DFT results

Compound; Space group; System; Theory; Remark; Highest phonon wavenumber at q = 0 (without LO–TO splitting) [cm^-1]
NaHTe; C2; -; GGA-PBEsol; without LO-TO splitting; 2005
AgTi; Pmma; (010)-plane biaxial strain: -1.2%; HSE; without LO-TO splitting; 230
ScBiS3; R3c; -; r²SCAN; without LO-TO splitting; 341
ZnHg3S2Se2; Cmm2; -; LDA; without LO-TO splitting; 291
MgLuCu3Ag; R3m; on the lattice of MgScCu3Ag; PET-OMAD-S (machine-learned potential); without LO-TO splitting; 297
GaKSi; P-6m2; -; GGA-PBEsol; without LO-TO splitting; 372
PdTi4; I4/mmm; -; EAM (force field); "doubtful: it relaxed to a cell whose proportions differ from the given one's by over 8%; without LO-TO splitting"; 263
MgCd3S2Te2; P3m1; -; MACE-MPA-0 (machine-learned potential); without LO-TO splitting; 323
B2PAs; Pmc21; -; HSE; without LO-TO splitting; 794
SnCu2La2; Cmmm; -; HSE; without LO-TO splitting; 153
MoSi2-type Zr2Pd; I4/mmm; +4.5% shear strain between [110] and [001]; PET-MAD-S 1.6 (machine-learned potential); without LO-TO splitting; 209
ZnCa; Pm-3m; -; HSE; without LO-TO splitting; 157
Al2Cu2NiIrAg2; P-4m2; -; PET-OMat-S (machine-learned potential); without LO-TO splitting; 263
hcp gold; -; -; SevenNet-0 (machine-learned potential); without LO-TO splitting; 110
CsRb2I3; P-3m1; -; GGA-PBEsol; without LO-TO splitting; 88
B2 nickel monoaluminide; -; [001]–[110] shear strain: +2.25%; GGA-PBEsol; without LO-TO splitting; 319